According to transition-state theory on r2SCAN+rVV10, the reaction Ru(C6H6)(chd) → C12H13Ru* + H* (by C-H scission; Ru(C6H6)(chd) = (benzene)(1,3-cyclohexadiene)ruthenium) at a full inhibitor layer of butanethiol (bound by BuSH → C4H9S* + ½ H2; 5.7 per nm²), less one molecule per cell, on clean ruthenium (0001) surface (1.57 nm² cell, gas at 10 Pa) (remark: not checked against measurements; an unconfirmed saddle; with estimated vibrations) has a Arrhenius activation energy of the reaction from the adsorbed state (250 °C) of 1.20 eV, a log10 of the prefactor of the reaction from the adsorbed state in s⁻¹ (250 °C) of 12.9, a log10 of the rate constant of the reaction from the adsorbed state in s⁻¹ (250 °C) of 1.3, a log10 of the reverse rate constant in s⁻¹ (250 °C) of 5.5 and a log10 of the reaction probability per collision (250 °C) of -11.4.
At the transition-state theory on rev-vdW-DF2//r2SCAN+rVV10 level, the reaction O-H* + CoCp2 → O-Co(C5H5)* + CpH (CoCp2 = bis(cyclopentadienyl)cobalt) at a full inhibitor layer of acetic acid (bound by AcOH + OH* → C2H3O2* + H2O; 3.4 per nm²) on amorphous SiO₂ film surface with an areal OH density of 4.1/nm² (1.45 nm² cell, gas at 10 Pa) (remark: not checked against measurements; an unconfirmed saddle; one patch of a glass that a learned potential made; the slab has a lower form; with estimated vibrations) shows a Arrhenius activation energy of the reaction from the adsorbed state (250 °C) of 1.37 eV, a log10 of the rate constant of the reaction from the adsorbed state in s⁻¹ (250 °C) of -2.3, a log10 of the reverse rate constant in s⁻¹ (250 °C) of 12.4 and a log10 of the reaction probability per collision (250 °C) of -14.4.
At the transition-state theory on rev-vdW-DF2//r2SCAN+rVV10 level, the reaction [C2H3O2]* + Ru(C6H6)(chd) → [C2H3O2]Ru(C6H6)* + chd (Ru(C6H6)(chd) = (benzene)(1,3-cyclohexadiene)ruthenium) at a full inhibitor layer of acetic acid (bound by AcOH + NH2* → C2H3O2* + NH3; 4.3 per nm²) on amorphous Si3N4 with 4.3 NH2 and 4.3 NH per nm² (1.16 nm² cell, gas at 10 Pa) (remark: not checked against measurements; from a constrained structure, not a true saddle; its edge-sharing tetrahedra may be unusually reactive; one patch of a glass that a learned potential made; the slab has a lower form; the true top may be higher; with estimated vibrations) shows a Arrhenius activation energy of the reaction from the adsorbed state (250 °C) of 3.48 eV, a log10 of the rate constant of the reaction from the adsorbed state in s⁻¹ (250 °C) of -20.2 and a log10 of the reaction probability per collision (250 °C) of -32.4.
At the transition-state theory on optB88-vdW//r2SCAN+rVV10 level, the reaction [C4H9S]* + Mo(cht)(CO)3 → [C4H9S]Mo(cht)(CO)2* + CO (Mo(cht)(CO)3 = tricarbonyl(cycloheptatriene)molybdenum) at a full inhibitor layer of butanethiol (bound by BuSH → C4H9S* + ½ H2; 5.9 per nm²) on clean molybdenum (110) surface (1.54 nm² cell, gas at 10 Pa) (remark: not checked against measurements; a higher saddle may lie on the way; a spectator ligand has slipped on or left its metal; from a constrained structure, not a true saddle; the products lie above the transition state; with estimated vibrations) shows a Arrhenius activation energy of the reaction from the adsorbed state (250 °C) of 2.76 eV, a log10 of the rate constant of the reaction from the adsorbed state in s⁻¹ (250 °C) of -16.9 and a log10 of the reaction probability per collision (250 °C) of -30.8.
At the transition-state theory on optB88-vdW//r2SCAN+rVV10 level, the reaction O-H* + SiMe2(nOct)(NMe2) → O-SiMe2(nOct)* + HNMe2 (SiMe2(nOct)(NMe2) = (dimethylamino)dimethyl(octyl)silane) on amorphous Al₂O₃ film surface with an areal OH density of 7.2/nm² (2.22 nm² cell, gas at 10 Pa) (remark: r2SCAN+rVV10 missed its lab check on sticking probabilities; a lower path may exist; crowded by its periodic images; one patch of a glass that a learned potential made; the slab has a lower form) shows a Arrhenius activation energy of the reaction from the adsorbed state (250 °C) of 1.22 eV and a log10 of the rate constant of the reaction from the adsorbed state in s⁻¹ (250 °C) of 1.3.
At the transition-state theory on r2SCAN+rVV10 level, the reaction O-H* + HfCl4 → O-HfCl3* + HCl at a full inhibitor layer of bis(dimethylamino)dimethylsilane (bound by SiMe2(NMe2)2 + H* → SiC4H12N* + C2H7N; 1.7 per nm²), less one molecule per cell, on amorphous HfO2 with 6.7 OH per nm² (1.19 nm² cell, gas at 10 Pa) (remark: not checked against measurements; from a constrained structure, not a true saddle; one patch of a glass that a learned potential made; the true top may be higher; with estimated vibrations) shows a Arrhenius activation energy of the reaction from the adsorbed state (250 °C) of 0.86 eV, a log10 of the prefactor of the reaction from the adsorbed state in s⁻¹ (250 °C) of 13.1, a log10 of the rate constant of the reaction from the adsorbed state in s⁻¹ (250 °C) of 4.8 and a log10 of the reaction probability per collision (250 °C) of 0.0.
According to transition-state theory on optB88-vdW//r2SCAN+rVV10, the reaction O-[C3H9Si]* + Ru(EtCp)2 → O-Ru(EtCp)* + [C3H9Si]EtCp (Ru(EtCp)2 = bis(ethylcyclopentadienyl)ruthenium) at a full inhibitor layer of (dimethylamino)trimethylsilane (bound by SiMe3(NMe2) + H* → SiC3H9* + C2H7N; 3.4 per nm²) on Si(100)-(2×1), with one OH and one H on each dimer, and every OH on the same side of the row (1.18 nm² cell, gas at 10 Pa) (remark: not checked against measurements; crowded by its periodic images; from a constrained structure, not a true saddle; with estimated vibrations) has a Arrhenius activation energy of the reaction from the adsorbed state (250 °C) of 6.74 eV and a log10 of the rate constant of the reaction from the adsorbed state in s⁻¹ (250 °C) of -53.8.
According to transition-state theory on r2SCAN+rVV10, the reaction MoCl5 → MoCl4* + Cl* at a full inhibitor layer of 1,2-ethanedithiol (bound by ethanedithiol → C2H4* + 2 S* + H2; 2.0 per nm²), less one molecule per cell, on bare W(110) (1.48 nm² cell, gas at 10 Pa) (remark: not checked against measurements; the inhibitors move aside, over an unknown barrier; with estimated vibrations) has a Arrhenius activation energy of the reaction from the adsorbed state (400 °C) of 0.43 eV, a log10 of the prefactor of the reaction from the adsorbed state in s⁻¹ (400 °C) of 13.2, a log10 of the rate constant of the reaction from the adsorbed state in s⁻¹ (400 °C) of 10.0, a log10 of the reverse rate constant in s⁻¹ (400 °C) of 3.3 and a log10 of the reaction probability per collision (400 °C) of 0.0.
At the transition-state theory on optB88-vdW//r2SCAN+rVV10 level, the reaction [C4H11O3P]* + Ru(tmm)(CO)3 → [C4H11O3P]Ru(tmm)(CO)2* + CO (Ru(tmm)(CO)3 = tricarbonyl(trimethylenemethane)ruthenium) at a full inhibitor layer of butylphosphonic acid (bound by BuPO3H2 + OH* → PC4H10O3* + H2O; 4.5 per nm²) on hydroxylated m-ZrO₂(1̄11) with 4.5 × 10¹⁴ bridging OH/cm² (1.33 nm² cell, gas at 10 Pa) (remark: not checked against measurements; an unconfirmed saddle; the reference layer relaxed to a lower form; with estimated vibrations) shows a Arrhenius activation energy of the reaction from the adsorbed state (250 °C) of 2.04 eV, a log10 of the rate constant of the reaction from the adsorbed state in s⁻¹ (250 °C) of -6.4, a log10 of the reverse rate constant in s⁻¹ (250 °C) of 10.2 and a log10 of the reaction probability per collision (250 °C) of -20.7.
According to transition-state theory on rev-vdW-DF2//r2SCAN+rVV10, the reaction Mo(NtBu)2(NMe2)2 → Mo(NtBu)2(NMe2)* + NMe2* (Mo(NtBu)2(NMe2)2 = bis(tert-butylimido)bis(dimethylamido)molybdenum) at a full inhibitor layer of butanethiol (bound by BuSH → C4H9S* + ½ H2; 5.6 per nm²) on bare (100) face of TiN (1.78 nm² cell, gas at 10 Pa) (remark: not checked against measurements; a surface atom is drawn up, over an unknown barrier; from a constrained structure, not a true saddle; its electronic state is in doubt; the reference layer relaxed to a lower form; with estimated vibrations) has a Arrhenius activation energy of the reaction from the adsorbed state (250 °C) of 6.42 eV, a log10 of the rate constant of the reaction from the adsorbed state in s⁻¹ (250 °C) of -53.3 and a log10 of the reaction probability per collision (250 °C) of -69.2.
At the transition-state theory on optB88-vdW//r2SCAN+rVV10 level, the reaction O-H* + HfCl4 → O-HfCl3* + HCl at a full inhibitor layer of acetic acid (bound by AcOH + OH* → C2H3O2* + H2O; 4.1 per nm²), less one molecule per cell, on amorphous TiO2 with 4.1 OH per nm² (1.46 nm² cell, gas at 10 Pa) (remark: not checked against measurements; one patch of a glass that a learned potential made; with estimated vibrations) shows a Arrhenius activation energy of the reaction from the adsorbed state (250 °C) of 0.48 eV, a log10 of the rate constant of the reaction from the adsorbed state in s⁻¹ (250 °C) of 8.5, a log10 of the reverse rate constant in s⁻¹ (250 °C) of 11.7, a Arrhenius activation energy of desorption of the gaseous product (250 °C) of 0.32 eV, a log10 of the rate constant of desorption of the gaseous product in s⁻¹ (250 °C) of 12.7 and a log10 of the reaction probability per collision (250 °C) of 0.0.
According to transition-state theory on r2SCAN+rVV10, the reaction TaCl5 → TaCl4* + Cl* on bare Cu(111) (0.88 nm² cell, gas at 10 Pa) (remark: this method missed its lab check on sticking probabilities) has a Arrhenius activation energy of the reaction from the adsorbed state (250 °C) of 0.20 eV, a log10 of the prefactor of the reaction from the adsorbed state in s⁻¹ (250 °C) of 12.4, a log10 of the rate constant of the reaction from the adsorbed state in s⁻¹ (250 °C) of 10.5, a log10 of the reverse rate constant in s⁻¹ (250 °C) of 6.5 and a log10 of the forward rate per site in s⁻¹, ignoring the reverse reaction (250 °C) of 4.1.
According to transition-state theory on HSE06-D3(BJ)//r2SCAN+rVV10, the reaction [C6H6N]* + MoCl5 → Cl* + [C6H6N]MoCl4 at a full inhibitor layer of aniline (bound by aniline + OH* → C6H6N* + H2O; 3.9 per nm²), less one molecule per cell, on amorphous Ta₂O₅ film surface with an areal OH density of 4.7/nm² (1.27 nm² cell, gas at 10 Pa) (remark: not checked against measurements; an unconfirmed saddle; one patch of a glass that a learned potential made; the adsorbed precursor is ionized, so this holds only at about one per cell; the slab has a lower form; with estimated vibrations) has a Arrhenius activation energy of the reaction from the adsorbed state (400 °C) of 0.38 eV and a log10 of the rate constant of the reaction from the adsorbed state in s⁻¹ (400 °C) of 9.2.
At the transition-state theory on optB88-vdW//r2SCAN+rVV10 level, the reaction Mo(NtBu)2(NMe2)* + H2 → MoH(NtBu)2* + HNMe2 on AlN(0001), with NH2 on three in four of the top Al atoms and NH3 on the rest, carrying the product of N-H* + Mo(NtBu)2(NMe2)2 → N-Mo(NtBu)2(NMe2)* + HNMe2 (1.00 nm² cell, gas at 10 Pa) (remark: not checked against measurements; the adsorbed and transition states count from slightly different forms of the surface; the polar slab has an unscreened field; the precursor's own reaction is doubtful; the reference surface relaxed to a lower form) shows a Arrhenius activation energy of the reaction from the adsorbed state (250 °C) of 1.77 eV and a log10 of the rate constant of the reaction from the adsorbed state in s⁻¹ (250 °C) of -7.7.
According to transition-state theory on rev-vdW-DF2//r2SCAN+rVV10, the reaction HfCl4 → HfCl3* + Cl* at a full inhibitor layer of pyridine (bound by pyridine → C5H4N* + H*; 3.8 per nm²), less one molecule per cell, on bare C54-TiSi2(001) (1.57 nm² cell, gas at 10 Pa) (remark: not checked against measurements; a higher saddle may lie on the way; the slab has a lower form; with estimated vibrations) has a Arrhenius activation energy of the reaction from the adsorbed state (250 °C) of 0.56 eV, a log10 of the rate constant of the reaction from the adsorbed state in s⁻¹ (250 °C) of 7.7, a log10 of the reverse rate constant in s⁻¹ (250 °C) of 12.4 and a log10 of the forward rate per site in s⁻¹, ignoring the reverse reaction (250 °C) of 1.2.
According to transition-state theory on HSE06-D3(BJ)//r2SCAN+rVV10, the reaction O-H* + WCl5 → O-WCl4* + HCl on Cu2O(100) with 5.6 bridging OH per nm² (a model of copper's native oxide) (1.43 nm² cell, gas at 10 Pa) (remark: r2SCAN+rVV10 missed its lab check on sticking probabilities; a lower, reacted state exists; an electron probably moves on adsorption; includes a rearrangement of the surface; its electronic state is in doubt; with estimated vibrations) has a Arrhenius activation energy of the reaction from the adsorbed state (250 °C) of 0.46 eV and a log10 of the rate constant of the reaction from the adsorbed state in s⁻¹ (250 °C) of 9.0.